First-principles data

## hcp Y (P63/mmc, no. 194)
r2SCAN results
elastic-constant Debye temperature T_D: 244.6 K
measured: Debye temperature 214 K (approximate value)

## Nb2AsP (P-6m2, no. 187)
r2SCAN results
elastic-constant Debye temperature T_D: 509.5 K

## TaSiC2 (P-4m2)
r2SCAN results
elastic-constant Debye temperature T_D: 431.4 K

## NbTiCN (P3m1, no. 156)
PBEsol results
elastic-constant Debye temperature T_D: 761.8 K

## Ge3Si5 (P-4m2, no. 115)
PBEsol results
elastic-constant Debye temperature T_D: 485.3 K

## WMoC (P3m1)
PBEsol results
elastic-constant Debye temperature T_D: 508.8 K

## AgCuRu (P3m1, no. 156)
r2SCAN results
elastic-constant Debye temperature T_D: 317.4 K

## B2NP (P-4m2, no. 115)
PBEsol results
elastic-constant Debye temperature T_D: 1303 K

## WGeSi (I4mm)
PBEsol results
elastic-constant Debye temperature T_D: 526.0 K

## MoCoRhCu (I-4m2, no. 119)
PBEsol results
elastic-constant Debye temperature T_D: 425.7 K

## Ca2PCl (R-3m, no. 166)
PBEsol results
elastic-constant Debye temperature T_D: 352.0 K

## NbMo2 (I4/mmm, no. 139)
PBE results
elastic-constant Debye temperature T_D: 420.9 K

## MgZn2Te3 (P3m1)
PBEsol results
elastic-constant Debye temperature T_D: 205.4 K

## InGaN2 (I-42d, no. 122)
PBEsol results
elastic-constant Debye temperature T_D: 472.9 K

## Sr4S3O (Pm-3m, no. 221)
PBEsol results
elastic-constant Debye temperature T_D: 353.5 K

## rock-salt YS (Fm-3m, no. 225)
PBEsol results
elastic-constant Debye temperature T_D: 386.4 K
measured: Debye temperature 370 K (from elastic constants, calculated from measured sound velocities, sound velocity)